Calculated properties

| Crystal | System | Functional | Remark | Harmonic wavenumber [cm-1] |
|---|---|---|---|---|
| amorphous SiO2 with a surface OH density of 4.1 nm⁻² | band of the O-H stretch of hydrogen-bonded OH bonded to Mo and Si (one mode per cell) at the reacting site before the step O-H* + O-MoOCl3* → (O)2MoOCl2* + HCl (earlier: MoOCl4 binds at O-H and loses Cl as HCl), 1.5 nm² cell | GGA-PBEsol | such values missed their lab check in r2SCAN+rVV10; one small patch, and a learned potential made the glass | 3299 |